First-principles data

crystal; space group; system; measured; functional; result
vanadium aluminum carbide (V₂AlC); P6₃/mmc; same cell size and shape as Ti₂AlC; unstrained V2AlC (MAX phase, P63/mmc): band gap 0 eV (a metal, no gap); LDA; calculated E_gap 0.00 eV
beta-ZnP₂O₆; -; under uniaxial strain of +2% in the [100] direction, other dimensions fixed; -; HSE06@PBE; calculated lowest direct bandgap 6.815 eV